First-principles data

| Crystal | Symmetry | System | Functional | Remark | Result | lab value |
|---|---|---|---|---|---|---|
| TaAu3 | Pmmn, #59 | - | GGA-PBEsol | - | ΔHf -0.07 eV/atom | - |
| Al3In3N3P2As | P1, #1 | at the lattice parameters of Al3Ga3N3P2As | HSE06 hybrid DFT | - | calculated bandgap energy 0.43 eV | - |
| WMo2IrO8 | P2/m | - | M11-L | - | D(E) averaged from about 0.4 eV below to about 0.4 eV above EF 0.446 states/eV per atom | - |
| MnS2 | R-3m, #166 | - | DFT-LDA | - | D(E) averaged from about 0.2 eV below to about 0.2 eV above EF 0.574 states/eV per atom; electron spin polarization in an energy window around EF -15.54 %; max. atomic spin moment ms 2.630 μB | MnS2 (pyrite, Pa-3): ordered moment = 5 μB (for Mn) |
| InGa7Se7S | P3m1, #156 | under biaxial strain of +3% in the (0001) plane | rev-vdW-DF2 | - | strain energy per atom 13.00 meV/atom; average in-plane stress (tensile positive) 2.685 GPa | - |
| SnGe4C | P3m1, #156 | - | WC | - | calculated bandgap energy 0.00 eV | - |
| Cr4NiGaS8 | F-43m, #216 | - | MACE-MPA-0 (machine-learned potential) | - | Voigt–Reuss–Hill shear modulus 36.09 GPa; VRH Young's modulus 92.60 GPa; c11 112.2 GPa; c12 50.55 GPa; c44 40.12 GPa; ν_VRH 0.283 | - |
| CrTe | I-4m2, #119 | - | PBEsol+SOC | not the ground state | magnetization M 0.00 μB/atom | CrTe (hexagonal pyrrhotite structure, P63/mmc): saturation moment per atom = 1.2 μB (0 K) |
| NiCo6Ge | P-6m2 | - | SevenNet-l3i5 (machine-learned potential) | - | mean atomic volume 11.2 Å^3/atom | - |
| InB2 | P6/mmm | - | r2SCAN meta-GGA | - | bulk elastic modulus 122 GPa | - |
| Zr2AuNiCu2In2 | P-4m2, #115 | - | GGA-PBEsol | - | mean atomic volume 16.5 Å^3/atom | - |
| Hf3TiSe5Te3 | P3m1 | +1.6% uniaxial strain along [1-100] | r2SCAN+D3(BJ) | - | a 3.809 Å; length of lattice vector c 25.54 Å; ρ_calc 7.109 g/cm³; mean NN distance 2.706 Å; shortest Te–X distance (X in the first shell) 2.807 Å; maximum distance from Te to its first-shell neighbors 2.855 Å | - |
| alpha-Ti3Au | Pm-3m, #221 | - | r2SCAN+rVV10 | - | ΔHf -0.27 eV/atom | - |
| Ga3AlAs3Sb | R3m, #160 | under biaxial strain of +2.4% in the (0001) plane | GFN1-xTB (tight binding) | - | mean atomic volume 25.4 Å^3/atom | - |
| Sr2ZrPt3Sb4 | P-4m2, #115 | under biaxial strain of +2.4% in the (001) plane | GGA-PBEsol | - | mean atomic volume 24.3 Å^3/atom | - |
| Au2Ag6As | Immm, #71 | - | r2SCAN+SOC | doubtful: it includes the strain energy of another functional's geometry | ΔHf 0.01 eV/atom | - |